r²SCAN+rVV10 predicts that Si-substituted anatase TiO$_2$ (2 Si on Ti sites per 8 formula units) (one quasi-random cell, stress-free) (remark: this method missed its lab check; these methods wrongly put other TiO2 phases below rutile) has an energy relative to the rutile phase of 20.4 meV per formula unit. DFT-LDA predicts that α-PbO2-type TiO2 with 2 Al for Ti and 1 Mo for Ti in 8 formula units (lowest arrangement found, stress-free) (remark: the same calculation in r2SCAN+rVV10 missed its lab check; these methods wrongly put other TiO2 phases below rutile; the α-PbO2-type cell's phonons weren't tested) has an energy relative to the rutile phase of -54.3 meV per formula unit. DFT-LDA gives α-PbO2-type TiO2 with 2 W for Ti and 1 Ti vacancy in 8 formula units (lowest arrangement found, stress-free) (remark: the same calculation in r2SCAN+rVV10 missed its lab check; these methods wrongly put other TiO2 phases below rutile; the α-PbO2-type cell's phonons weren't tested) an energy relative to the rutile phase of 28.9 meV per formula unit.